{"compound": "(111) face of rhodium with one sulfur atom incorporated substitutionally in its first atomic layer", "system": "S relaxes off the site", "method": "rev-vdW-DF2", "remark": "this method missed its lab check on pure metals", "substitution energy of S for Rh (S referenced to gas-phase H2S minus H2, Rh to solid Rh) [eV]": -0.75, "energy of segregation from the corresponding site 4.3 Å deep to this site (negative if favorable) [eV]": -1.77}
{"compound": "Hf in place of one Al atom in the top plane of the Al-terminated Al3Ti(110) surface", "method": "BEEF-vdW on rescaled rev-vdW-DF2 geometries", "remark": "the same calculation in rev-vdW-DF2 missed its lab check on pure metals", "substitution energy of Hf for Al relative to bulk Hf and bulk Al [eV]": 1.27, "energy of segregation from the corresponding site 5.4 Å deep to this site (negative if favorable) [eV]": 0.08}
{"compound": "W substituting for one Si atom at a depth of 1.9 Å in Co/Si-terminated CoSi2(110)", "method": "rev-vdW-DF2", "remark": "this method missed its lab check on pure metals", "substitution energy of W for Si relative to bulk W and bulk Si [eV]": 0.84, "energy of segregation from the corresponding site 3.8 Å deep to this site (negative if favorable) [eV]": -0.18}
{"compound": "F_Mo in Mo(111) (site depth 2.5 Å)", "system": "F relaxes off the site", "method": "rev-vdW-DF2", "remark": "this method missed its lab check on pure metals; a host atom moved far off its site; metastable, as a structure with a displaced host atom lies over 1 eV lower", "incorporation energy of F in place of Mo (F supplied by gaseous HF minus ½ H2, displaced atom going to crystalline Mo) [eV]": 3.45, "energy of segregation from the corresponding site 5.2 Å deep to this site (negative if favorable) [eV]": -0.32}
{"compound": "O substituting for one Ir atom at a depth of 2.3 Å in Al/Ir-terminated IrAl(110)", "system": "O relaxes off the site", "method": "r²SCAN+rVV10 on rescaled rev-vdW-DF2 geometries", "remark": "the same calculation in rev-vdW-DF2 missed its lab check on pure metals; metastable, as the impurity lies over 1 eV lower away from the site", "substitution energy of O for Ir (O referenced to gas-phase H2O minus H2, Ir to solid Ir) [eV]": 2.23, "energy of segregation from the corresponding site 4.4 Å deep to this site (negative if favorable) [eV]": -0.34}
{"compound": "N substituting for one Si atom at a depth of 1.6 Å in Ni/Si-terminated NiSi(010)", "system": "axes b < a < c, N relaxes off the site", "method": "r²SCAN+rVV10 on rescaled rev-vdW-DF2 geometries", "remark": "the same calculation in rev-vdW-DF2 missed its lab check on pure metals; metastable, as a structure with a displaced host atom lies lower", "reaction energy of N-for-Si substitution by NH3 gas, with 3/2 H2(g) and solid Si as by-products [eV]": 2.29, "energy of segregation from the corresponding site 5.0 Å deep to this site (negative if favorable) [eV]": -1.63}
{"compound": "F in place of one Ti atom in the top plane of the Si/Ti-terminated C54-TiSi2(131) surface", "system": "axes a < b < c, F relaxes off the site", "method": "RPBE on rescaled rev-vdW-DF2 geometries", "remark": "the same calculation in rev-vdW-DF2 missed its lab check on pure metals; metastable, as the impurity lies lower away from the site", "incorporation energy of F in place of Ti (F supplied by gaseous HF minus ½ H2, displaced atom going to crystalline Ti) [eV]": 0.80}
{"compound": "Mo in place of one Si atom in the top plane of the Si-terminated MnP-type RhSi(011) surface", "system": "axes b < a < c", "method": "rev-vdW-DF2", "remark": "this method missed its lab check on pure metals; magnetic, but relaxed without spin", "substitution energy of Mo for Si relative to bulk Mo and bulk Si [eV]": 3.29}